Calculated properties

interstitial H in amorphous In2O3 (in cells of 150 atoms) by r2SCAN (remark: a learned potential made the glass; not checked against measurements; the RPA puts such levels lower in energy) => between-sample standard deviation of the +1/-1 thermodynamic transition level, with each charge state at its energetically most favorable site and the -1 state restricted to the hydride 0.07 eV
hydrogen interstitial defect in a-In-Ti-O, In/Ti = 5/1 by r2SCAN (remark: a learned potential made the glass; not checked against measurements; the RPA puts such levels lower in energy; single trapped electrons weren't searched, and may be lower in hybrids) => between-sample standard deviation of the +1/-1 thermodynamic transition level, with each charge state at its energetically most favorable site and the -1 state restricted to the hydride 0.08 eV, σ[ε(+1/-1)] over samples, each charge at its lowest-energy site 0.08 eV
hydrogen interstitial defect in a-Sn-Zn-O, Sn/Zn = 1/1 by r2SCAN (remark: a learned potential made the glass; not checked against measurements; the RPA puts such levels lower in energy; some of its traps are shallow in r2SCAN, and may ionise in a larger cell) => σ[ε(+1/-1)] over samples, each charge at its lowest-energy site 0.20 eV